Computed values

Compound; System; Method; Remark; Mean adsorption energy per N atom (N taken from gaseous NH3 minus 3/2 H2, negative if exothermic) [eV]
a layer of atomic N on the Si-terminated ZrSi2(021) surface; axes c < a < b, 4.9 N atoms/nm²; rev-vdW-DF2; this method missed its lab check on pure metals; -0.11